Mn2FeO6 (space group P2) was studied in r2SCAN+U, where its ρ equals 4.84 g/cc and its E_hull (compound itself excluded from the hull) equals 95 meV/atom.
BiGaO3 (space group R3c) was studied in r2SCAN+rVV10, where its ρ equals 9.09 g/cc and its crystal binding energy relative to isolated atoms equals 4.55 eV per atom.
Li7Cu2Cl11 (space group P-1) was studied in r²SCAN, where its ρ equals 2.41 g/cc, its E_hull (compound itself excluded from the hull) equals 41 meV/atom and its crystal binding energy relative to isolated atoms equals 3.29 eV per atom.
Within r²SCAN, EuMgPt (space group Pnma) is found to have a ρ of 9.06 g/cc, an E_hull (compound itself excluded from the hull) of -81 meV/atom, a crystal binding energy relative to isolated atoms of 4.07 eV per atom and a density of states at the Fermi level of 0.54 per eV per atom.
BaSnMo2O6 (space group R3m) was studied in r²SCAN, where its ρ equals 6.82 g/cc, its E_hull (compound itself excluded from the hull) equals 187 meV/atom, its crystal binding energy relative to isolated atoms equals 5.46 eV per atom and its density of states at the Fermi level equals 0.51 per eV per atom.
Within r²SCAN, SmSbO4 (space group P2/c) is found to have a ρ of 7.11 g/cc.
Ba3Tm2O6 (space group Cmcm) was studied in HSE06, where its ρ equals 7.06 g/cc and its E_hull (compound itself excluded from the hull) equals 28 meV/atom.
Within PBE, Gd2NiAu (space group Fm-3m) is found to have a ρ of 10.62 g/cc, an E_hull (compound itself excluded from the hull) of 90 meV/atom, a crystal binding energy relative to isolated atoms of 4.34 eV per atom and a density of states at the Fermi level of 0.91 per eV per atom.
Within r²SCAN, ZrMoAl (space group Cmcm) is found to have a ρ of 6.62 g/cc, an E_hull (compound itself excluded from the hull) of 24 meV/atom and a density of states at the Fermi level of 0.70 per eV per atom.
Within r2SCAN+U, NaMnFeF7 (space group Imma) is found to have a ρ of 3.07 g/cc.
Within r²SCAN, NaBeP (space group P63/mmc) is found to have a ρ of 2.04 g/cc, an E_hull (compound itself excluded from the hull) of -111 meV/atom and a crystal binding energy relative to isolated atoms of 3.34 eV per atom.
Within r²SCAN, Li2MgPb (space group F-43m) is found to have a ρ of 5.03 g/cc, a crystal binding energy relative to isolated atoms of 2.26 eV per atom and a density of states at the Fermi level of 0.08 per eV per atom.
chalcopyrite MgSnP2 was studied in r²SCAN, where its ρ equals 3.40 g/cc, its E_hull (compound itself excluded from the hull) equals -10 meV/atom and its crystal binding energy relative to isolated atoms equals 3.35 eV per atom.
K2NbCl6 (space group P21/c) was studied in r²SCAN, where its ρ equals 2.49 g/cc, its E_hull (compound itself excluded from the hull) equals -44 meV/atom and its crystal binding energy relative to isolated atoms equals 3.68 eV per atom.
Within r²SCAN, CsRbO (space group F-43m) is found to have a ρ of 4.60 g/cc, an E_hull (compound itself excluded from the hull) of 44 meV/atom and a crystal binding energy relative to isolated atoms of 2.47 eV per atom.
VMoO5 (space group P4/n) was studied in r2SCAN+rVV10, where its ρ equals 4.23 g/cc, its E_hull (compound itself excluded from the hull) equals 4 meV/atom and its crystal binding energy relative to isolated atoms equals 5.94 eV per atom.
Fe3Ti5O12 (space group P1) was studied in r2SCAN+U, where its ρ equals 4.67 g/cc and its E_hull (compound itself excluded from the hull) equals 54 meV/atom.
LaPdSb (space group P63/mmc) (NSP calculation) was studied in r²SCAN, where its ρ equals 7.95 g/cc, its crystal binding energy relative to isolated atoms equals 4.79 eV per atom and its density of states at the Fermi level equals 0.178 per eV per atom.
Experiment gives Sr2TiO4 (I4/mmm) a density of 4.7 g/cm³. Within r²SCAN, Ruddlesden-Popper Sr2TiO4 is found to have a ρ of 5.01 g/cc and an E_hull (compound itself excluded from the hull) of -11 meV/atom.
Si2H5O(OH) (space group P1) was studied in r2SCAN+D4, where its ρ equals 1.35 g/cc and its E_hull (compound itself excluded from the hull) equals 136 meV/atom.
Pt5SbTe4 (space group R3m) was studied in r²SCAN, where its ρ equals 11.15 g/cc, its E_hull (compound itself excluded from the hull) equals 33 meV/atom, its crystal binding energy relative to isolated atoms equals 4.35 eV per atom and its density of states at the Fermi level equals 0.44 per eV per atom.
Within PBE, Ni3In2Se2 shandite is found to have a ρ of 7.57 g/cc, an E_hull (compound itself excluded from the hull) of -15 meV/atom, a crystal binding energy relative to isolated atoms of 3.76 eV per atom and a density of states at the Fermi level of 0.62 per eV per atom.
Zr2Ni3Be14 (space group R-3m) was studied in r²SCAN, where its ρ equals 4.28 g/cc, its E_hull (compound itself excluded from the hull) equals 15 meV/atom, its crystal binding energy relative to isolated atoms equals 4.46 eV per atom and its density of states at the Fermi level equals 0.34 per eV per atom.
Within r2SCAN+U, Mn5F6 (space group R-3m) is found to have a ρ of 2.82 g/cc, an E_hull (compound itself excluded from the hull) of 333 meV/atom and a density of states at the Fermi level of 0.05 per eV per atom.
Measurements on MgCr2O4 (picrochromite, spinel, Fd-3m) find a density of 4.415 g/cm³ (299 K, X-ray diffraction). CaTi2O4-type MgCr2O4 was studied in r2SCAN+U, where its ρ equals 4.87 g/cc and its E_hull (compound itself excluded from the hull) equals 97 meV/atom.
Within r²SCAN, Li6Dy4S9 (space group R3m) is found to have a ρ of 4.31 g/cc and an E_hull (compound itself excluded from the hull) of 37 meV/atom.
Measurements on Rb2Se (Fm-3m) find a cohesive energy of 2.78 eV per atom (heats of formation). Measurements on Rb2Se (cubic, Fm-3m) find a density of 3.22 g/cm³ (298 K). Rb2Se (space group Pnma) was studied in r2SCAN+rVV10, where its ρ equals 3.67 g/cc and its crystal binding energy relative to isolated atoms equals 2.72 eV per atom.
Experiment gives S (Fddd) a cohesive energy of 2.88 eV per atom (heat of sublimation at 298 K). Experiment gives S (rhombic α, Fddd) a density of 2.07 g/cm³ (293 K). S (space group P3121) was studied in PBE, where its ρ equals 1.53 g/cc and its crystal binding energy relative to isolated atoms equals 3.02 eV per atom.
Within r²SCAN, LiNbF6 (space group R-3) is found to have a ρ of 3.34 g/cc, an E_hull (compound itself excluded from the hull) of -84 meV/atom and a crystal binding energy relative to isolated atoms of 5.04 eV per atom.
Na4Pb3O8 (space group R-3m) was studied in r²SCAN, where its ρ equals 6.80 g/cc and its crystal binding energy relative to isolated atoms equals 3.66 eV per atom.
TaRhSn (space group P-62m) was studied in r2SCAN+rVV10, where its ρ equals 13.04 g/cc, its E_hull (compound itself excluded from the hull) equals 265 meV/atom, its crystal binding energy relative to isolated atoms equals 6.08 eV per atom and its density of states at the Fermi level equals 0.76 per eV per atom.
EuPS3 (space group P21/c) was studied in PBE, where its ρ equals 3.91 g/cc, its E_hull (compound itself excluded from the hull) equals -39 meV/atom and its crystal binding energy relative to isolated atoms equals 4.02 eV per atom.